PBE0-D3(BJ) predicts that the gas-phase reaction CH3C(CH3)NCCH → CH3C(CH2)NCCH + H has a reaction enthalpy at 298 K of 343.6 kJ/mol and a reaction entropy at 298 K and 1 bar of 109 J/(mol K). ωB97M-V//ωB97X-D3(BJ) gives the insertion channel of the gas-phase SiH2 + SiH2I2 reaction leading to SiH3SiHI2 a reaction enthalpy at 298 K of -226.9 kJ/mol, a Gibbs energy of reaction at 100 °C and 1 bar of -172.2 kJ/mol, a Gibbs energy of reaction at 200 °C and 1 bar of -157.0 kJ/mol, a Gibbs energy of reaction at 300 °C and 1 bar of -142.0 kJ/mol and a Gibbs energy of reaction at 400 °C and 1 bar of -127.0 kJ/mol. r²SCAN-D4//ωB97X-D3(BJ) gives the gas-phase protolysis MoF6 + H2O2 → Mo(OOH)F5 + HF (remark: the same calculation in ωB97M-V missed its lab check on transition metals' reaction enthalpies) a reaction enthalpy at 298 K of -6.9 kJ/mol. ωB97M-V//ωB97X-D3(BJ) gives the gas-phase protolysis Ru(EtCp)(dmpd) + HCl → Ru(dmpd)Cl + EtCpH (EtCpH: 1-ethylcyclopentadiene, dmpd: 2,4-dimethylpentadienyl) (remark: this method missed its lab check on transition metals' reaction enthalpies) a reaction enthalpy at 298 K of 155.9 kJ/mol, a Gibbs energy of reaction at 100 °C and 1 bar of 132.4 kJ/mol, a Gibbs energy of reaction at 200 °C and 1 bar of 126.4 kJ/mol, a Gibbs energy of reaction at 300 °C and 1 bar of 120.7 kJ/mol and a Gibbs energy of reaction at 400 °C and 1 bar of 115.2 kJ/mol. RPBE//PBE0-D3(BJ) predicts that the gas-phase reaction Al(CH3CH(CH2)CH3)2(MeCp) → Al(MeCp) + CH3CH(CH3)CH2CH2CH(CH3)CH3 (remark: not checked against measurements) has a reaction enthalpy at 298 K of -11.0 kJ/mol. r²SCAN-D4//ωB97X-D3(BJ) predicts that the gas-phase oxidative addition Rh(C2H4)(acac) + H2O → RhH(C2H4)(acac)(OH) (acac: acetylacetonate) (remark: the same calculation in ωB97M-V missed its lab check on transition metals' reaction enthalpies; a species has a lower, rearranged form) has a reaction enthalpy at 298 K of -61.4 kJ/mol. PBE0-D3(BJ) predicts that the gas-phase reaction Cu(OiPr) → Cu(OH) + propene (remark: not checked against measurements) has a reaction enthalpy at 298 K of 69.8 kJ/mol and a reaction entropy at 298 K and 1 bar of 170 J/(mol K). rev-vdW-DF2//PBE0-D3(BJ) predicts that the gas-phase reaction cyclo[C(CO)CHCHCHCH] → cyclo[CCHCHCHCH] + CO (remark: not checked against measurements) has a reaction enthalpy at 298 K of 360.8 kJ/mol. r²SCAN-D4//PBE0-D3(BJ) predicts that the gas-phase reaction Al(C2H5)2Cl → Al(C2H5)2 + Cl (remark: not checked against measurements) has a reaction enthalpy at 298 K of 505.1 kJ/mol. CCSD(T)//ωB97X-D3(BJ) predicts that the ligand-exchange pathway from SiCl(CH3)3 + Si2H6 to SiHCl(CH3)2 + CH3SiH2SiH3 in the gas phase (remark: not checked against measurements) has a reaction enthalpy at 298 K of 13.4 kJ/mol. r²SCAN-D4//PBE0-D3(BJ) predicts that the gas-phase reaction SiHMe3 + NH3 → SiHMe2(NH2) + CH4 has a reaction enthalpy at 298 K of -56.3 kJ/mol. CCSD(T)//ωB97X-D3(BJ) predicts that the gas-phase reaction HCl + cyclo[OSiH2OSiH2OSiH2] → HOSiH2OSiH2OSiH2Cl (second reactant: a molecular model of a siloxane ring of three Si; surface modeled: silica) (remark: not checked against measurements) has a reaction enthalpy at 298 K of -2.3 kJ/mol. PW6B95-D3(BJ)//ωB97X-D3(BJ) gives the gas-phase abstraction Cu(iPr-amd) + CH3 → Cu(CH3CH(CH2)NC(CH3)NCH(CH3)CH3) + CH4 (iPr-amd: N,N'-diisopropylacetamidinate) (remark: the same calculation in ωB97M-V missed its lab check on transition metals' reaction enthalpies) a reaction enthalpy at 298 K of -54.4 kJ/mol. PW6B95-D3(BJ)//ωB97X-D3(BJ) gives the gas-phase formation of Nb(SiH3)Br4 and HBr from NbBr5 and SiH4 by silylation (remark: not checked against measurements) a reaction enthalpy at 298 K of 89.4 kJ/mol. CCSD(T)//PBE0-D3(BJ) predicts that the gas-phase reaction Ir(allyl)(chd) + H2 → IrH(chd) + propene (chd: 1,3-cyclohexadiene) (remark: not checked against measurements) has a reaction enthalpy at 298 K of 100.5 kJ/mol. PBE0-D3(BJ)//ωB97X-D3(BJ) predicts that the gas-phase reaction Si(CH3)3(NHSi(CH3)3) + cyclo[CH2SiH2CH2SiH2] → Si(CH3)3(CH2SiH2CH2SiH2NHSi(CH3)3) (second reactant: a molecular model of a carbosilane ring of two Si; surface modeled: a low-k organosilicate) (remark: not checked against measurements) has a reaction enthalpy at 298 K of -93.8 kJ/mol.